Calculated properties

At the RPBE//rev-vdW-DF2 level, SiCl2SiCl3(a) → SiCl3(a) + SiCl2(a) at the Si-terminated NiSi2(111) surface (remark: not checked against measurements) shows a reaction energy (each species adsorbed separately) of -0.17 eV. According to RPBE//rev-vdW-DF2, the reaction Mo((CH3)3CN)* → Mo* + (CH3)3CN* on Si-terminated Mo5Si3(110) (remark: this method puts whole depositions too far uphill) has a reaction energy (each species adsorbed separately) of 0.42 eV. At the PBEsol on rescaled r²SCAN geometries level, a free-standing (100) slab, 1.85 nm thick, of Ag [#225] ([001] transport, 9 ML slab, 300 K) (remark: not checked against measurements) shows a ballistic conductance per width (Fermi level shifted by -0.2 eV) of 19.1 G₀/nm, a ballistic conductance per width (Fermi level shifted by -0.1 eV) of 18.9 G₀/nm, a ballistic conductance per width (Fermi level shifted by +0.1 eV) of 19.9 G₀/nm and a ballistic conductance per width (Fermi level shifted by +0.2 eV) of 20.5 G₀/nm. At the RPBE//rev-vdW-DF2 level, SiH3SiHSiH3 coadsorbed with a pre-existing Cp adlayer (1.9 per nm²) on Ni/Si-terminated NiSi(111) (supercell area of 1.54 nm²) (remark: the same calculation in rev-vdW-DF2 missed its lab check on clean surfaces; the clean surface's cell may differ in width) shows a change in adsorption energy from the clean surface (positive if weaker) of 0.08 eV. At the binary-encounter-Bethe (BEB) theory on Hartree-Fock orbitals with an ωB97M-V threshold level, gaseous GaBr3(py) (name: tribromo(pyridine)gallium) (remark: not checked against measurements) shows a total electron-impact ionization cross section at 10 eV of 0.0427 Å², a total electron-impact ionization cross section at 12 eV of 1.26 Å², a total electron-impact ionization cross section at 15 eV of 4.93 Å², a total electron-impact ionization cross section at 20 eV of 10.6 Å², a total electron-impact ionization cross section at 30 eV of 18.3 Å² and a total electron-impact ionization cross section at 50 eV of 24.4 Å². At the optB88-vdW//rev-vdW-DF2 level, CH3C(O)CHCCH2 adsorbed on Al/Ir-terminated IrAl(110) (remark: the same calculation in rev-vdW-DF2 missed its lab check on binding energies) shows a harmonic free energy of adsorption at 10 Pa (200 °C) of -1.19 eV, a harmonic free energy of adsorption at 10 Pa (300 °C) of -0.88 eV and a harmonic free energy of adsorption at 10 Pa (400 °C) of -0.57 eV. At the r²SCAN+rVV10 level, wurtzite GaN with Li on 2.08% of the cation sites and Hf on 4.17% of the cation sites (stress-free, one quasi-random Ga45Hf2LiN48 cell) shows a mean Born effective charge of N (perpendicular to c) of -2.65 e and a mean Born effective charge of N (along c) of -2.79 e. According to DFT (LDA), anatase-phase TiO2 with 1 Ti replaced by Bi and 1 O replaced by F in a cell of 8 formula units (lowest-energy ordering found, stress-free Cm structure, ideal anatase setting with a ≤ b, clamped single-domain response at 0 K) (remark: the same calculation in r2SCAN+rVV10 missed its lab check; functionals give different space groups; the cell is polar, so this may be a frozen ferroelectric's response) has a permittivity between fields of ±1 MV/cm (along b) of 80.9, a polarization induced by 1 MV/cm (along b) of 7.07 μC/cm² and an energy density stored at 1 MV/cm (along b) of 3.31 J/cm³. At the optB88-vdW//rev-vdW-DF2 level, Ir(CO)/IrSi(011), Si-terminated, axes b < a < c (remark: the same calculation in rev-vdW-DF2 missed its lab check) shows a formation energy (against Ir(s), CH4(g), H2O(g) and H2(g)) of 1.35 eV. According to PBE0-D3(BJ)//ωB97X-D3(BJ), the gas-phase dissociation CH3CHF2 → CH3CHF + F (parent molecule: 1,1-difluoroethane) (remark: not checked against measurements) has a bond dissociation energy at 0 K of 5.02 eV. According to HSE06 on r²SCAN+rVV10 geometries, TiO2 in the rutile structure with 2 W in place of Ti and 1 vacant Ti site for every 8 formula units (lowest-energy configuration in the search, zero-stress geometry, symmetry C2/m) (remark: not checked against measurements; its symmetry isn't settled) has a calculated band gap of 3.44 eV. According to HSE06 on r²SCAN geometries, an O atom (bonded to 2 In and 2 Zn; 3.28 Å from the defect) at an O vacancy (charge +2; the missing O was bonded to 4 In; nearest metals In at 2.1 Å, In at 2.5 Å, In at 2.6 Å, In at 2.7 Å and Zn at 3.6 Å) in amorphous In-Ga-Zn oxide (In:Ga:Zn = 2:1:1) (remark: such values missed their lab check; a learned potential made the glass) has a quadrupole coupling C_Q of ¹⁷O of 2.56 MHz. At the rev-vdW-DF2//r²SCAN+rVV10 level, the reaction Ru(EtCp)(NC4H4) → C11H12NRu* + H* (by C-H scission; Ru(EtCp)(NC4H4) = (ethylcyclopentadienyl)(pyrrolyl)ruthenium) on clean Ru(0001) surface (surface cell area 1.01 nm²) (remark: r2SCAN+rVV10 missed its lab check on barriers; crowded by its periodic images) shows a transition-state energy (relative to the separated reactants) of -3.07 eV. At the ωB97M-V//ωB97X-D3(BJ) level, HfCl4(AsH3) → HfCl4 + AsH3 (gas phase) (remark: not checked against measurements) shows a bond dissociation energy at 0 K of 0.27 eV. According to HSE06 + transition-state theory with a kT/h prefactor, near-interface V_O, monoclinic HfO2(001) on amorphous SiO2 (2.2 Å into the amorphous SiO2 from interface 1, total charge 0, reaction: among the atoms of Si-Si + HF, a step that breaks Hf-F, O-Si, Si-F, Si-O and Si-H and forms Si-H and Si-F) (remark: one path at one site in one model; a more direct path may be much lower; not checked against measurements) has a log10 of the zero-point-corrected forward rate per second (at 125 °C) of -16.3, a log10 of the zero-point-corrected forward rate per second (at 400 °C) of -4.1, a log10 of the zero-point-corrected reverse rate per second (at 125 °C) of 7.8 and a log10 of the zero-point-corrected reverse rate per second (at 400 °C) of 10.1. According to HSE06 on r²SCAN geometries, a Ga atom (neighbours O at 1.78, 1.81 and 1.90 Å; nearest metal Zn at 2.77 Å; 1.73 Å from the defect) with the most spin in its sphere at an O vacancy (charge +1; the missing O was bonded to 2 Ga and 1 Zn; nearest metals Ga at 1.7 Å, Ga at 1.8 Å, Zn at 2.0 Å, In at 3.7 Å and Zn at 3.8 Å) in InGaZnO4 with an amorphous structure (remark: a learned potential made the glass; this form is never the stable one in HSE06) has a net s spin on the atom (in its PAW sphere) of 0.059 electrons, a net p spin on the atom (in its PAW sphere) of 0.082 electrons and a net d spin on the atom (in its PAW sphere) of 0.010 electrons. At the r²SCAN+rVV10 on rescaled rev-vdW-DF2 geometries level, Hf substituting for one Ta atom at a depth of 4.6 Å in Ta(110) (remark: the same calculation in rev-vdW-DF2 missed its lab check on pure metals) shows a substitution energy (Hf taken from solid Hf, Ta returned to solid Ta) of 0.40 eV. According to ωB97X-D3(BJ), gaseous NbFCl4⁺ (doublet, cation of: tetrachlorofluoroniobium) has a lowest Hirshfeld spin population on one Cl atom of 0.00 and a highest Hirshfeld spin population on one Cl atom of 0.50. According to ωB97M-V//ωB97X-D3(BJ), the gas-phase dissociative electron attachment e⁻ + Si(nBu)Cl3 → SiCl3 + nBu⁻ (remark: not checked against measurements) has a thermochemical threshold energy at 0 K of 4.01 eV. According to ωB97M-V/SMD//B3LYP-D4 with no outer waters and a literature proton hydration energy, the aqueous equilibrium [Sc(HO2)(H2O)5]²⁺ ⇌ [Sc(HO2)(OH)(H2O)4]⁺ + H⁺ (ligand, in any protonation state: peroxide) (remark: this method missed its lab check; the method's mean absolute error on like measurements is 4.1 log units) has a pKa at 25 °C of 3.0 and a standard Gibbs energy of reaction at 25 °C of 16.9 kJ/mol. At the r²SCAN+rVV10 level, wurtzite AlN with 18.8% Ca on the cation sublattice compensated by V_N on 6.25% of N sites (stress-free, Al39Ca9N45 SQS supercell, one configuration) shows a mean Bader charge of Al of 2.48 e, a mean Bader charge of Ca of 1.42 e and a mean Bader charge of N of -2.44 e. According to DFT-r2SCAN, the O-H pair (O_Se–H_i) in 2H-WSe2 [#194] (2H polytype, at the measured lattice, charge +1, atom: W with 1 O at 2.19 Å and 5 Se at 2.51 to 2.53 Å, 2.2 Å from the defect) has a Bader charge of W (ground state) of 1.19 e and a change in the Bader charge of W (from the perfect crystal) of 0.09 e. At the r²SCAN+rVV10 level, wurtzite Al0.67Sc0.33N doped with 4.17% Y on the cation sites (zero stress, one Al30Sc16Y2N48 SQS supercell, best unconstrained minimum-energy path found for switching 48 f.u.) shows a volume per cation site (at the transition state) of 23.65 Å³, a c/a ratio (at the transition state) of 1.480 and a calculated band gap (at the transition state) of 2.78 eV. According to HSE06 ΔSCF on r²SCAN geometries, an In atom (neighbours O at 2.01, 2.10, 2.14, 2.21, 2.39 and 2.51 Å; nearest metal Ga at 2.96 Å; 2.54 Å from the defect) at interstitial H (charge +1; as a hydroxyl; nearest metals Zn at 2.3 Å, In at 2.5 Å, Zn at 2.6 Å, In at 2.6 Å and In at 2.8 Å) in amorphous mixed oxide of indium, gallium and zinc in the atomic proportions 2:2:1 (remark: not checked against measurements; a learned potential made the glass; without the cell's charged background, about 0.2 eV higher per unit of positive charge) has a core-level In 3d binding-energy shift (relative to its element's mean in the defect-free film) of -0.21 eV. At the DFT (LDA) level, Mg-substituted polar orthorhombic HfO2 with Mg on 3.12% of cation sites and 1.56% of the O sites vacant to compensate it (film constrained in plane to the (111) net of the polar phase, biaxially strained by +2%, own lowest-energy orientation, alloy modeled by one Hf31MgO63 SQS) (remark: not checked against measurements) shows a calculated band gap (counting any defect levels) of 3.74 eV. At the PBE0-D3(BJ)/SMD//B3LYP-D4 level, the aqueous cleavage of the Si-N bond of SiF3-NHSiH3 (a cluster model of silicon nitride) by water (3 further explicit waters, in pure water, associative path) (remark: this method missed its lab check) shows a Gibbs energy of the product complex relative to the separated reactants (25 °C) of -45.2 kJ/mol. At the scalar-relativistic PBE0 level, a free pair of neutral vanadium and krypton atoms (lowest state identified, atoms colliding head-on, vs. initial relative kinetic energy) (remark: not checked against measurements) shows a distance of closest approach (at 1000 eV) of 0.558 Å and a distance of closest approach (at 3000 eV) of 0.3871 Å. According to r²SCAN+rVV10, the reaction MoO2Cl2 → MoOCl2* + O* (dissociative adsorption) on W(110) clean surface (1.13 nm² supercell) (remark: this method missed its lab check on barriers; a barrierless path may exist; a higher saddle may lie on the way; a lower path may exist; a structure isn't fully relaxed; the saddle covers only a later part of the step) has an activation barrier (from the start of the path) of 0.02 eV, a transition-state energy (relative to the separated reactants) of -5.29 eV and a reverse barrier of 0.14 eV. At the scalar-relativistic r²SCAN level, an isolated pair of neutral La atoms (lowest electronic state found, relative to the separate atoms) (remark: not checked against measurements) shows an interaction energy (0.35 Å apart) of 11120.1 eV, an interaction energy (0.4 Å apart) of 7651.8 eV, an interaction energy (0.45 Å apart) of 5424.1 eV, an interaction energy (0.5 Å apart) of 3825.6 eV, an interaction energy (0.6 Å apart) of 2082.4 eV and an interaction energy (0.7 Å apart) of 1251.4 eV. At the DFT-r2SCAN level, an interstitially incorporated O2 molecule in amorphous indium-zinc oxide (In:Zn molar ratio of 1:2) (at a site beside a void where it rests at charge 0 as a triplet O2 molecule, with O bonded to In at 2.52 Å, In at 2.55 Å, and O bonded to Zn at 2.49 Å, Fermi level at the conduction band minimum, against O2 gas) (remark: a learned potential made the glass; not checked against measurements, and a related check on crystals missed; without dispersion; one site in one model) shows a formation energy (charge 0) of 1.23 eV and a formation energy (charge -1) of 0.75 eV. According to DFT-r2SCAN, an O atom (bonded to 3 Ga; 3.57 Å from the defect) at interstitial H (charge -1; as H on metal; nearest metals In at 1.8 Å, In at 1.9 Å, Ga at 2.8 Å, Ga at 3.0 Å and Ga at 3.7 Å) in a-In-Ga-O (cation ratio In:Ga = 3:1) (remark: such values missed their lab check; a learned potential made the glass; usually not the lowest form at this charge) has a quadrupole coupling C_Q of ¹⁷O of 3.61 MHz and a field-gradient asymmetry η of 0.83. According to a collision-limit estimate on ωB97M(2)//PBE0-D3(BJ), the gas-phase reaction ZnCl(acac) → Zn(acac) + Cl (acac: acetylacetonato) (remark: not checked against measurements) has a log10 of an upper bound on the high-pressure rate constant in s⁻¹ (200 °C) of -32.1, a log10 of an upper bound on the high-pressure rate constant in s⁻¹ (300 °C) of -23.5 and a log10 of an upper bound on the high-pressure rate constant in s⁻¹ (400 °C) of -17.5.